First-principles data

Q: What does PBEsol on r2SCAN+rVV10 geometries give for Sr/Hf co-doped BaTiO₃ perovskite (2 Sr replacing Ba and 2 Hf replacing Ti per 8 f.u.) (one quasi-random cell, stress-free, space group Cm, pseudocubic axes a ≤ b ≤ c) (remark: not checked against measurements)?
A: The mean Born effective charge of Sr along a is 2.58 e, the mean Born effective charge of Sr along b is 2.58 e, the mean Born effective charge of Sr along c is 2.61 e, the mean Born effective charge of Ba along a is 2.75 e, the mean Born effective charge of Ba along b is 2.75 e and the mean Born effective charge of Ba along c is 2.83 e.

Task: estimate the PBEsol on r2SCAN+rVV10 geometries result for SrHfO₃ (perovskite, 8 f.u.) with 1 Zn-for-Hf and 2 Nb-for-Hf substitutions (lowest arrangement found, stress-free, space group P-1, pseudocubic axes a ≤ b ≤ c) (remark: not checked against measurements).
Answer: mean Born effective charge of Sr along a 2.53 e, mean Born effective charge of Sr along b 2.51 e, mean Born effective charge of Sr along c 2.55 e, mean Born effective charge of Zn along a 2.65 e, mean Born effective charge of Zn along b 2.95 e and mean Born effective charge of Zn along c 2.95 e